Task: estimate the G0W0@ωB97X-D3(BJ)//ωB97X-D3(BJ) result for gaseous BClBr2 (name: dibromochloroborane) (remark: not checked against measurements).
Answer: binding energy of occupied level 8 (counted from the highest, with levels of like energy grouped) 24.6 eV, binding energy of occupied level 9 (counted from the highest, with levels of like energy grouped) 25.1 eV and binding energy of occupied level 10 (counted from the highest, with levels of like energy grouped) 26.7 eV